DFT results

[r2SCAN+rVV10] SnBa4S5 (I4): shear modulus = 20 GPa, Young's modulus = 53 GPa
[Boltzmann equation in r2SCAN, with Hf's mass set to 91.2] hafnium(IV) silicate (I41/amd), temperature: 300, grain: 20, mass of: Hf, mass: 91.2: mean lattice thermal conductivity in grains of 20 nm at 300 K by the Boltzmann equation in r2SCAN, with one element's mass changed = 7.67 W/(m K)